Calculated properties

DFT-HSE06 run on BN (boron nitride) (No. 216), antisite boron on the nitrogen sublattice (BN), spin state with total moment 1 μB for defect charge +1 and 2 μB for defect charge 0 (remark: the spin is unsure; such values missed their lab check) finished: emission width at 0 K (electron capture at charge +1) = 0.88 eV